We ran r2SCAN on the (11-20) surface plane of ordered Sn0.2Ge0.8S0.6Te0.4 (R3m, No. 160) (6.0 Å thick) and found that its computed band gap is 0.6 eV.
When Li2CdGe (lithium cadmium germanide) (Fm-3m, No. 225) is calculated with WC, the electronic density of states near the Fermi level (within about 0.4 eV) is 0.277 states/eV per atom.
We ran PBEsol on the Hf-Zr-Mo-Zn compound HfZrMoZn (F-43m, No. 216) and found that its electronic density of states near the Fermi level (within about 0.4 eV) is 0.799 states/eV per atom.
When LuB2C2 (P4/mbm, No. 127) is calculated with SCAN (remark: doubtful: it includes the strain energy of another functional's geometry), the E_form is -0.5 eV atom⁻¹.